Computed values

Q: What does DFT-r2SCAN give for Al4NPAs2 [Pmm2, no. 25]?
A: The lattice constant a is 3.743 Å, the lattice constant b is 7.583 Å and the lattice constant c is 5.212 Å.

Q: What does DFT-r2SCAN give for a Ni_Pd center in Cu3Au-type Pd3Sn (8.33% Ni doping)?
A: The lattice constant a is 3.980 Å, the mean distance from the doped site to its 12 nearest neighbours is 2.781 Å and the change in volume per atom is -1.564 %.